compound & space group & case & functional & remark & result \\
\hline
HgCdS2(11-20) slab & P3m1, No. 156 & film 4.1 angstroms in thickness & vdW-DF-cx & doubtful: it includes the strain energy of another functional's geometry & surface energy 0.4 J/m² \\
PtZrSe2Te2 & - & Bi substitutional on Te (next to 2 Pt and 1 Zr) in a sheet, 12.5% Bi doping & DFT-PBE & doubtful & work function 5.0 eV \\
ZnMg3O4 & Cmmm, No. 65 & neutral Mg vacancy (site 2 of 2), calculated in a cell of 32 atoms & DFT-PBE & - & net spin moment of the cell 1.998 μB; largest spin moment on one atom 0.214 μB \\
Zn3Li & P6_3/mmc, No. 194 & Cu substitutional on Li, 1 out of 6 & DFT-r2SCAN & doubtful & density of states within about 0.4 eV of the Fermi level 0.206 states/eV per atom \\